Computed values

In experiments on Ni (fcc, Fm-3m), the work function is 5 eV (photoelectric).
Q: What does GGA-PBEsol give for the (335) surface of Ni [Fm-3m] (unreconstructed, vicinal to (111)) (remark: not checked against measurements)?
A: The WF is 5.0 eV.

When MoSi2 (I4/mmm) is measured, the work function is 4.73 eV.
Q: What does r2SCAN meta-GGA give for the (0001) face of molybdenum disilicide (MoSi₂) [P6₂22, No. 180] (19.7 Å slab model of the C40 structure, cut across an interlayer gap of 2.19 Å, molybdenum and silicon terminating both faces, geometry optimized in a (1×1) cell) (remark: treated as a metal, though r2SCAN gives it a small gap)?
A: The WF is 4.1 eV.